{"formula": "gaseous Hf(MeCp)(NMe2)", "case": "name: (dimethylamido)(methylcyclopentadienyl)hafnium", "xc": "binary-encounter-Bethe (BEB) theory on G0W0 levels//ωB97X-D3(BJ)", "remark": "not checked against measurements; a ground state's spin is unsure; spin-contaminated", "peak total electron-impact ionization cross section [Å²]": 30.7, "electron energy at the peak of the ionization cross section [eV]": 66}